crystal; space group; case; functional; remark; result
W2IrNi; P4/mmm, no. 123; -; PET-OMAD-S (machine-learned potential); -; compression modulus 295 GPa
Nb2Pb; I4/mmm, no. 139; -; SevenNet-0 (machine-learned potential); -; "single-crystal elastic constant C44 48.62 GPa; ν (Hill average) 0.371; polycrystalline longitudinal elastic wave velocity v_l 4.053 km s⁻¹; transverse sound velocity v_t of the polycrystalline aggregate 1.837 km s⁻¹; Debye temperature from elastic constants 225.9 K"
NbV2In3; C2/m, no. 12; -; HSE06; -; D(E) averaged from about 0.2 eV below to about 0.2 eV above E_F 0.531 states/eV per atom
PdPt2Te3Se3; R3; -; MS-PBEl; -; D(E) averaged from about 0.2 eV below to about 0.2 eV above E_F 0.377 states/eV per atom
Ta3MoW4; Cmmm, no. 65; -; r2SCAN+D3(BJ)-ATM; -; average volume per atom 16.4 Å³/atom
TaNSe; C2/m; -; HSE06; -; calculated E_gap 1.13 eV
Co4Rh; I4/m, no. 87; under biaxial strain of +2% in the (001) plane, other dimensions fixed; LDA; -; net magnetic moment μ 1.51 Bohr magnetons per atom
ZrPd3Au2; Cmmm, no. 65; -2% isotropic strain within the (001) plane; r²SCAN; -; "cell parameter a 4.004 angstrom; b 12.13 angstrom; c lattice constant 4.019 angstrom; density ρ 13.68 g/cm^3; mean nearest-neighbour distance 2.825 angstrom; shortest bond length from Pd to its first coordination sphere 2.823 angstrom"
K3NaZn2Se4; Cm, no. 8; -; HSE06; -; "calculated lowest direct bandgap 3.023 eV; harmonic average of the effective mass of holes over crystal directions 0.849 m_e"
Cu2TaNbO6; C2/m, no. 12; -; PBEsol; -; "transverse sound velocity v_t of the polycrystalline aggregate 2.000 km s⁻¹; Debye temperature from elastic constants 277.2 K"
Cu3Hg2In3Te8; P-4, no. 81; -; HSE06; -; CBM effective mass 0.06 m_e
Cs2TeO4; I4/mmm, no. 139; keeping the Rb2TeO4 lattice; r2SCAN+D3(BJ); -; calculated lowest direct bandgap 2.702 eV
TiMoGe2Si2; Amm2, no. 38; -; CHGNet 0.3.0 (machine-learned potential); without LO-TO splitting; highest optical phonon frequency at Γ 264 cm⁻¹
Mg2Zn3O5; R3m, no. 160; -; r2SCAN+D3(BJ); -; "mean electronic dielectric constant ε_∞ 3.636; polarization-averaged long-wavelength refractive index 1.907"
BaAl2S4; I422; -; rSCAN; doubtful: it includes the strain energy of another functional's geometry; formation energy from the elements -1.74 eV atom⁻¹
MgCd2Zn2S5; Imm2, no. 44; -0.5% isotropic strain within the (001) plane; HSE06; -; "cell parameter a 3.965 angstrom; b 3.966 angstrom; c lattice constant 28.65 angstrom; density ρ 3.981 g/cm^3; mean nearest-neighbour distance 2.431 angstrom; shortest bond length from Cd to its first coordination sphere 2.526 angstrom"
MgZn2CdTeSSe2; Pm, no. 6; -; PBEsol+D3(BJ); -; mixing energy relative to MgZn2CdS2Se2 and MgZn2CdTe2Se2 in the Pm structure 20.46 meV per atom
ZnSe; P6_3/mmc, no. 194; -; r2SCAN+D3(BJ); doubtful: it includes the strain energy of another functional's geometry; energy relative to zinc blende 311.4 meV per atom
YCuSnS3; Ama2, no. 40; -; r²SCAN; -; "mean electronic dielectric constant ε_∞ 8.077; polarization-averaged long-wavelength refractive index 2.842"
NaLi2BiI6; R3, no. 146; -1.5% isotropic strain within the (0001) plane; PBEsol; without LO-TO splitting; highest optical phonon frequency at Γ 230 cm⁻¹
Sr2ZnSi3; Cm; -; mBEEF; -; D(E) averaged from about 0.2 eV below to about 0.2 eV above E_F 0.199 states/eV per atom
LiSr2AsO; P4/mmm, no. 123; -; rMS-RPBEl; -; formation energy from the elements -1.59 eV atom⁻¹
FePdPt2; P4/mmm, no. 123; under uniaxial strain of +0.75% in the [110] direction; N12; -; calculated E_gap 0.00 eV
InGaAsP; P-4m2, no. 115; under uniaxial strain of -1.5% in the [001] direction; r²SCAN; -; lowest optical-branch frequency at the BZ center (negative for an imaginary mode) 52.30 cm⁻¹
Ba2PbGe; C2, no. 5; -; r²SCAN; -; average volume per atom 37.6 Å³/atom
ScRuRhGa; F-43m, no. 216; -; HISS; without LO-TO splitting; highest optical phonon frequency at Γ 267 cm⁻¹
Cs2FCl; R-3m, no. 166; -; r²SCAN; doubtful; harmonic average of the effective mass of holes over crystal directions 2.917 m_e
KNa2BN2; I4/mmm; -; PBEsol+D3(BJ); -; average volume per atom 14.5 Å³/atom
Ni2CuIn; P4/mmm, no. 123; -; optB86b-vdW; -; average volume per atom 13.1 Å³/atom
AsTe2; C2/m, no. 12; -; rVV10; -; D(E) averaged from about 0.2 eV below to about 0.2 eV above E_F 0.454 states/eV per atom
Al4AsSb3; P-4m2, no. 115; -; PBEsol; -; average volume per atom 27.6 Å³/atom
TaNbCo3Cu; R3m, no. 160; under biaxial strain of +3% in the (0001) plane, other dimensions fixed; HSE06; -; calculated E_gap 0.00 eV